Calculated properties

Formula; System; Functional; Remark; Result
V_O–2H complex near the interface of a-La2O3 on a-SiO2; 6.0 Å into the a-SiO2 from interface 1; TASK; "one site in one model; a metastable level in HSE06; the passivant doesn't stay bonded at the defect; the defect moves or rebonds away from this site; includes a wider rearrangement of the stack; its rebonding leaves an atom further out short of a bond; an unsure charge correction; the same calculation in HSE06 missed its lab check"; transition level above valence band of amorphous La2O3 (+4/+3) 0.34 eV
near-interfacial V_O in an amorphous La2O3/HfO2 bilayer, both layers amorphous; 3.5 Å deep in the a-La2O3 layer measured from interface 1, bonded to 4 La; DFT-HSE06; "one site in one model; a metastable level; the glass itself may hold the carrier; a lower electronic state wasn't relaxed; includes a wider rearrangement of the stack; not converged with the cell's size; this method missed its lab check"; "transition level above valence band of amorphous La2O3 (-1/-2) 4.32 eV; transition level below conduction band of amorphous La2O3 (-1/-2) 0.40 eV; transition level above valence band of amorphous HfO2 (-1/-2) 5.03 eV; transition level below conduction band of amorphous HfO2 (-1/-2) 0.53 eV"